Simulation summary

| formula | case | theory | ionization potential [eV] |
|---|---|---|---|
| tetragonal ZrOS(100) surface | d_slab = 19.9 Å | PBEsol0 | 6.91 |